DD-PBE0 on HSE06 geometries run on monoclinic HfO2, Ba_Hf-W_Hf pair, charge +1, spin 1/2, about C1 symmetry, nucleus: Ba with 8 O at 2.41 to 3.27 Å, part of the defect, 4.43 Å from the atom with the most spin (remark: a lower, rearranged state exists) finished: ¹³⁷Ba nuclear quadrupole coupling constant = -115 MHz, ∫(ρ↑ − ρ↓) dV over the atom's Voronoi cell = 0.022 electrons